| Formula | Symmetry | Functional | Remark | Result |
|---|---|---|---|---|
| TiSn2O6(310) surface | Pbcn, #60 | DFT (r2SCAN) | - | surface energy 1.37 J m-2 |
| NiPt2Ag | R-3m, #166 | DFT (r2SCAN) | - | E_f -0.09 eV/atom |
| LaNi4Ir | Cmmm, #65 | DFT (r2SCAN) | - | highest magnetic moment on any atom 0.50 μ_B; net magnetization 0.22 T; magnitude of the spin polarization at the Fermi level 23 %; energy of the lowest non-ferromagnetic order relative to the ferromagnetic state 6 meV per magnetic atom |
| Mg2Sn2P2Te | R-3m | r2SCAN+rVV10 | - | cell volume per atom 24.5 Å^3/atom |
| MgC2 | P4_2/mnm, #136 | r2SCAN+rVV10 | - | calculated E_gap 2.83 eV |
| LiTaTe2(0001) surface | P6_3/mmc, #194 | r2SCAN+rVV10 | may be polar | surface energy 0.93 J m-2 |
| Ag7CuP8N16 | P-4, #81 | r2SCANh | - | calculated band gap with SOC 2.76 eV; volumetric mass density 6.19 g/cc; E_hull (compound itself excluded from the hull) 105 meV atom⁻¹ |
| SrCaSn | Pnma, #62 | hybrid DFT (HSE06) | - | calculated direct gap Eg^dir 0.64 eV; calculated band gap with SOC 0.60 eV |